Zn2HfO4 (space group C2/m) by hybrid DFT (HSE06) => calculated bandgap energy 4.6 eV
MoW2GeC4 (space group P3m1, no. 156), (11-20) plane strained biaxially by -1% by hybrid DFT (HSE06) => calculated bandgap energy 0.0 eV
AlFeCr2 (space group Pmmm, no. 47), (001)-plane biaxial strain: +2.4%, cell clamped out of plane by DFT (PBEsol) (remark: doubtful) => calculated bandgap energy 0.0 eV
AlGa4P4As (space group Imm2, no. 44) by DFT (PBEsol) => calculated bandgap energy 1.3 eV
SiBr3 (space group R-3), at 3 GPa by DFT (r2SCAN) => calculated bandgap energy 4.3 eV
Li2KF3 (space group Immm, no. 71), (010)-plane biaxial strain: +1.6%, cell clamped out of plane by HISS => calculated bandgap energy 10.4 eV
B4P2AsSb (space group P-4m2, no. 115) by hybrid DFT (HSE06) => calculated bandgap energy 1.3 eV
LiSe (space group Cmce, no. 64) by hybrid DFT (HSE06) => calculated bandgap energy 1.7 eV
Ta5As2P3 (space group P-6m2, no. 187) by DFT (r2SCAN) => calculated bandgap energy 0.0 eV
HfCoGe2 (space group P4/nmm) by vdW-DF2 => calculated bandgap energy 0.0 eV
LaThN2I (space group P21/m), at 1 GPa by hybrid DFT (HSE06) => calculated bandgap energy 3.0 eV
ZnPb3Se2Te2 (space group Amm2, no. 38) by DFT (PBEsol) => calculated bandgap energy 0.4 eV
Ir3Zn (space group Cmmm) by DFT (r2SCAN) => calculated bandgap energy 0.0 eV
Cd2MgSe2Te (space group Imm2, no. 44) by vdW-DF-cx => calculated bandgap energy 1.0 eV
SrO3 (space group Aea2), at 15 GPa by DFT (LDA) => calculated bandgap energy 2.4 eV
Ba2CuO3 (space group Immm), +1.5% biaxial strain in the (001) plane, other dimensions held by hybrid DFT (HSE06) => calculated bandgap energy 0.0 eV